According to HSE06-D3(BJ)//r2SCAN+rVV10, the reaction Si(nBu)(OH)3 → Si(nBu)(OH)2* + OH* (Si(nBu)(OH)3 = butyltrihydroxysilane) on amorphous HfO$_{2}$ with 6.7 OH per 100 Å² of surface (1.19 nm² supercell) (remark: not checked against measurements; one patch of a glass that a learned potential made; other bonds change too) has a reaction energy (from the separated reactants to the adsorbed products) of -1.26 eV.